[r²SCAN] wurtzite Al0.67Sc0.33N carrying Mg on the cation sublattice at 2.08% site occupancy and O on the anion sublattice at 2.08% site occupancy, stress-free, one quasi-random Al31Sc16MgN47O cell, uniform polarization reversal through the layered hexagonal structure (remark: the same calculation in r2SCAN+rVV10 missed its lab check; real films switch at far lower fields): intrinsic coercive field from the path's steepest slope (forward) = 12.9 MV/cm, intrinsic coercive field from the path's steepest slope (backward) = 12.7 MV/cm